DFT results

PET-MAD-S 1.6 (machine-learned potential) run on SiSeO (space group P31, No. 144) finished: B_0 = 46 GPa
PBEsol run on Ca4NiAu3 (space group Pmm2) finished: formation energy = -0.59 eV/atom
MACE-MPA-0 (machine-learned potential) run on anatase (titania) finished: arithmetic mean of the Voigt and Reuss shear moduli = 55.64 GPa, modulus of elasticity (Hill average) = 151.0 GPa, ΔE relative to Pbcn = -35.12 meV atom⁻¹, ν_VRH = 0.357, longitudinal wave velocity of the polycrystalline aggregate = 8.174 km s⁻¹, isotropic aggregate V_S = 3.855 km s⁻¹; vs expt.: TiO2 (phase not stated): shear modulus = 112 GPa (298 K, isotropic average from single-crystal elastic constants), longitudinal speed of sound = 9.26 km/s (298 K); TiO2 (rutile, P42/mnm): Young's modulus = 293 GPa, Poisson's ratio = 0.278 (single crystal, 298 K, Hill average from single-crystal constants, ultrasonic pulse), transverse speed of sound = 5.15 km/s (polycrystal)
PBEsol run on Co2Pd3Mn4 (space group C2/m, No. 12) finished: average DOS within approximately ±0.2 eV of the Fermi level = 1.160 states/eV per atom, near-E_F spin polarization = 40.84 %, maximum site-projected spin moment = 3.305 μB
PBEsol run on Cu2CdSnSe3Te (space group Ama2, No. 40) finished: energy difference ΔE with respect to the Cm ordered configuration = 5.358 meV atom⁻¹
rVV10 run on ZnPbSi4N2 (space group P-6m2, No. 187) finished: average DOS within approximately ±0.2 eV of the Fermi level = 0.423 states/eV per atom
HSE06 run on Pb2LiCuS2F2 (space group P-4m2, No. 115), -1.2% biaxial strain in the (001) plane finished: computed band gap = 2.10 eV
LDA run on KGaBr6 (space group P1, No. 1), -2% uniaxial strain along [001] (remark: doubtful) finished: direction-averaged hole mass m_h (harmonic mean) = 2.836 m_e